HSE06 gives the (010) surface of SnGeO4 (Cmmm) (ending in O over SnGeO2, from the bulk band edges) an E_vac − E_CBM of 6.03 eV. HSE06 predicts that Ge(TeO3)2 (010) (P21/c) (O termination above O, TeO and Ge, from the bulk band edges) has an E_vac − E_CBM of 3.64 eV. r2SCAN predicts that CaMgGe (001) (Pnma) (Ca termination above Ge, from the bulk band edges) has an E_vac − E_CBM of 2.21 eV. r²SCAN+rVV10 gives CsSeCN (100) (Pnma) (Se termination above C (out of CsC), N, Cs (out of CsC) and Se, from the bulk band edges) an E_vac − E_CBM of 2.55 eV. HSE06 gives the (40-1) surface of Cu2ZrTe2S (C2/m) (ending in Te over half a plane of Cu and Te, from the bulk band edges) an E_vac − E_CBM of 4.04 eV. HSE06 predicts that the (10-11) surface of YAB (YAl3(BO3)4) (R32) (ending in O over O and Al, from the bulk band edges) has an E_vac − E_CBM of 1.54 eV. r2SCAN gives Ba7SrTi8O24 (100) (I4mm) (a half layer of Ti8O16 termination above Ba7SrO8, from the bulk band edges) an E_vac − E_CBM of 3.27 eV. When BaSe (cubic, Fm-3m) is measured, the electron affinity is 0.95 eV (298 K). HSE06 gives rock-salt BaSe (100) (Fm-3m) (BaSe termination above BaSe, from the bulk band edges) an E_vac − E_CBM of 2.09 eV.